r2SCAN run on Al₆ON₃ in P1 finished: E_f = -1.07 eV atom⁻¹
r2SCAN run on CoInSn2 in Immm finished: E_f = 0.01 eV atom⁻¹
r2SCAN+rVV10 run on Bi₂CuAlS₅ in Cmc2₁ finished: E_f = -0.61 eV atom⁻¹
r2SCAN+U run on Ni₃VO₅ in C2/m finished: E_f = -1.63 eV atom⁻¹